Pm-3m TbHg(100) on Fm-3m NaCl(100) / r2SCAN+rVV10 with HSE06 band edges (remark: this method failed a lab check: a barrier's change between two metals on one substrate; 4f levels left out) / Schottky barrier height for electrons: 0.861 eV / Schottky barrier height for holes: 5.82 eV
Fm-3m Co2FeAl(100) on Cmcm Sr3Sn2O7(100) / r2SCAN+rVV10 with HSE06 band edges (remark: this method failed a lab check: a barrier's change between two metals on one substrate) / Schottky barrier height for electrons: 0.189 eV / Schottky barrier height for holes: 3.94 eV
ZrSiO₄(110) covered by RuO₂(100), coincidence cell 2 / r2SCAN+rVV10 with HSE06 band edges (remark: this method failed a lab check: a barrier's change between two metals on one substrate) / Schottky barrier height for electrons: 3.46 eV / Schottky barrier height for holes: 3.03 eV
t-ZrO₂(001) covered by Ni(100) / r2SCAN+rVV10 with HSE06 band edges (remark: this method failed a lab check: a barrier's change between two metals on one substrate) / Schottky barrier height for electrons: 1.26 eV / Schottky barrier height for holes: 4.43 eV [observed: Ni on ZrO2: Schottky barrier for holes 3.76 eV (single crystal, (001) face, yttria-stabilised substrate, 0.5 monolayer Al at interface, XPS); Ni on ZrO2 (cubic): Schottky barrier for electrons 2.04 eV (single crystal, (001) face, yttria-stabilised, about 0.5 monolayer Al at interface, from gap 5.80 eV minus hole barrier, XPS)]
NaI(100) covered by IrO₂(110) / r2SCAN+rVV10 with HSE06 band edges (remark: this method failed a lab check: a barrier's change between two metals on one substrate) / Schottky barrier height for electrons: 2.58 eV / Schottky barrier height for holes: 1.89 eV
hexagonal BN(0001) covered by AuZn(111) / r2SCAN+rVV10 with HSE06 band edges (remark: this method failed a lab check: a barrier's change between two metals on one substrate) / Schottky barrier height for electrons: 2.64 eV / Schottky barrier height for holes: 2.87 eV
CaMg₂N₂(0001) covered by NdMg₂(111) / r2SCAN+rVV10 with HSE06 band edges (remark: this method failed a lab check: a barrier's change between two metals on one substrate; 4f levels left out) / Schottky barrier height for electrons: 1.68 eV / Schottky barrier height for holes: 1.62 eV
Si₀.₇La₀.₃O₁.₃₅N₀.₃₄ gate dielectric on 4H-SiC / r2SCAN with hybrid band edges (remark: a learned potential made the glass; this method failed a lab check: barrier for electrons) / ΔEc (Si₀.₇La₀.₃O₁.₃₅N₀.₃₄ relative to 4H-SiC): 1.95 eV